KSrNb2O6 [P4/mmm] / WC / density of states within about 0.2 eV of the Fermi energy 0.173 states/eV per atom
ScInAl2N4 [C2/m], +2% biaxial strain in the (001) plane / LAK / computed bandgap energy 2.48 eV
ZnCd5S4Te2 [P1] / DFT-PBEsol / bulk elastic modulus 55 GPa
WAlS4 [Cmmm], +1.8% shear strain between [100] and [001] / optPBE-vdW / density of states within about 0.2 eV of the Fermi energy 0.615 states/eV per atom / strain-induced change in total energy 1.196 meV per atom / shear stress τ 1.087 GPa
In3GaN2As2 [Cm], +1% biaxial strain in the (010) plane / GAM / strain-induced change in total energy 1.854 meV per atom / half-trace of the in-plane stress tensor (compression negative) 1.458 GPa
ordered Ge0.5Si0.5O2 [Cmmm], +4.5% shear strain between [001] and [100] / hybrid DFT (HSE06) / computed minimum vertical band gap 5.242 eV
K2PtF4Cl2 [I4/mmm] / DFT-PBEsol / atomic volume 19.3 Å^3/atom
HfVAl6 [P4/mmm] / DFT-PBEsol / density of states within about 0.2 eV of the Fermi energy 0.289 states/eV per atom / polycrystalline shear modulus in the Voigt-Reuss-Hill approximation 98.89 GPa / polycrystalline Young's modulus (Hill) 232.1 GPa / elastic stiffness c11 220.7 GPa / elastic stiffness c12 91.37 GPa / elastic stiffness c13 49.48 GPa